Within GGA-PBEsol, the band of the Si-H stretch of SiH bonded to three Si (mixed with the Ge-H stretch of GeH3 bonded to Si; 2 modes per cell) at the reacting site before the step GeH3* → GeH* + H2(g) (at two bonded surface atoms (Si-GeH3 and Si-H)) on Si(110) covered with hydrogen except at the reacting site (1.3 nm² cell) is found to have an average length of the bonds undergoing the stretching vibration of 1.507 Å.

Within r2SCAN+rVV10, the band of the C-H stretch of CH2 bonded to C and N (the lower in wavenumber of 2 such; one mode per cell) at the reacting site after the step O-H* + O-Hf(NEtMe)3* → (O)2Hf(NEtMe)2* + HNEtMe (earlier: Hf(NEtMe)4 binds at O-H and loses NEtMe as HNEtMe) on amorphous SiO₂ surface carrying 4.1 × 10¹⁴ OH/cm² (1.5 nm² cell) (remark: one small patch, and a learned potential made the glass; the product may have lower forms) is found to have an average length of the bonds undergoing the stretching vibration of 1.101 Å and a Cartesian interatomic force constant along the bond of 27.3 eV/Å².